1. Ba-Pd-Zn compound BaPdZn₂ (R3̄m, No. 166), on the lattice of BaCuZn2: PBEsol in-plane ρλ product 11.15 10⁻¹⁶ Ω m², ρλ along the c-axis 25.01 10⁻¹⁶ Ω m²
2. CdZn₂S₃ (cadmium zinc sulfide) (Cc, No. 9), at 8 GPa: PBEsol (remark: without LO-TO splitting) highest optical phonon frequency at Γ 381 cm^-1
3. Co₃Si (cobalt silicide) (P6₃/mmc, No. 194), +3% biaxial strain in the (10-10) plane, other dimensions held: r²SCAN computed bandgap energy 0.00 eV [measured: unstrained Co3Si (phase not stated): band gap = 0 eV (metallic, no gap)]
4. HgZn3S4 (Cm): LDA volume per atom 20.3 A^3/atom
5. Lu-Co-Cu compound Lu₅Co₄Cu (P4/mmm, No. 123): WC density of electronic states g(E) within roughly 0.2 eV on either side of the Fermi level 0.598 states/eV per atom, spin polarization around the Fermi energy 1.06 %, largest local spin magnetic moment μ_spin 0.681 μ_B
6. ordered CdS₀.₂Se₀.₈ (I4/mmm, No. 139): MACE-MPA-0 (machine-learned potential) K_0 58 GPa
7. MoPt (Pmma), -2.4% biaxial strain in the (010) plane, other dimensions held: r²SCAN computed bandgap energy 0.00 eV
8. ReB2-type ruthenium diboride, +2% uniaxial strain along [0001], other dimensions held: r²SCAN+SOC (remark: doubtful) density of electronic states g(E) within roughly 0.2 eV on either side of the Fermi level 0.349 states/eV per atom
9. HfSnGe₂O₈ (I4̄, No. 82): r²SCAN (remark: doubtful) hole eff. mass (directional harmonic avg.) 1.320 m_e
10. HfNiCuIn (F-43m): SCAN+rVV10 density of electronic states g(E) within roughly 0.2 eV on either side of the Fermi level 0.376 states/eV per atom, average v_F 4.683 10⁵ m/s
11. NbAg (P4/nmm): PET-OMat-S (machine-learned potential) volume per atom 18.0 A^3/atom
12. ordered Cd₀.₂₅Zn₀.₂₅Hg₀.₅S₀.₂₅Te₀.₇₅ (Amm2, No. 38), -0.8% biaxial strain in the (001) plane: PBEsol volume per atom 30.1 A^3/atom
13. calcium aluminum silicon nitride (P2₁, No. 4): MS-B86bl computed minimum direct band gap 3.757 eV [measured: CaAlSiN3 (orthorhombic, Cmc21): band gap = 4.91 eV]
14. CsIn5Bi2 (P3m1), on the lattice of CsNa5Bi2: HSE03 density of electronic states g(E) within roughly 0.2 eV on either side of the Fermi level 0.564 states/eV per atom
15. Ga₃PAsSb (Imm2, No. 44): PBEsol G_H 40.24 GPa, Young's modulus E in the Hill approximation 100.6 GPa, Poisson's ratio (Hill) 0.250, Vickers hardness (empirical model) 6.077 GPa, longitudinal sound speed in the polycrystalline material 4.849 km s⁻¹
16. Sc₂TiAlO (scandium titanium aluminum oxide) (P4/mmm, No. 123): SevenNet-0 (machine-learned potential) (remark: doubtful: it relaxed to a cell whose proportions differ from the given one's by over 8%) volume per atom 16.0 A^3/atom
17. HgBi2F8 (C2/m): r²SCAN+SOC heat of formation -2.18 eV/atom
18. Al₅Sb₃Se₃ (Pmm2, No. 25): HSE06 computed minimum direct band gap 1.495 eV
19. GaSBr (Pmn2₁, No. 31): LDA G_H 15.40 GPa, Young's modulus E in the Hill approximation 38.15 GPa, Poisson's ratio (Hill) 0.239
20. CoAlGe (cobalt aluminum germanide) (P4/nmm, No. 129), +1% biaxial strain in the (110) plane: r²SCAN+rVV10 density of electronic states g(E) within roughly 0.2 eV on either side of the Fermi level 0.334 states/eV per atom, spin polarization around the Fermi energy 21.29 %, largest local spin magnetic moment μ_spin 0.659 μ_B, E(ε) − E(0) 2.593 meV/atom, ⟨σ_∥⟩ (tension positive) 2.903 GPa
21. Ti₃Pt₃Pb₂Si (titanium platinum lead silicide) (P3m1, No. 156): DD-RSH-CAM computed bandgap energy 0.86 eV
22. Sc4Al3N7 (R3m): PET-OMat-S (machine-learned potential) K_0 213 GPa
23. Al2B3N4P (Imm2): PBEsol volume per atom 8.7 A^3/atom
24. IrRh7 (Fm-3m): HSE06 (remark: doubtful: it includes the strain energy of another functional's geometry) heat of formation 0.00 eV/atom